| Compound | Case | Method | Work function Φ [eV] |
|---|---|---|---|
| Mo2CoB2 | (100) film, about 11 Å thick | HSE06 hybrid DFT | 4.34 |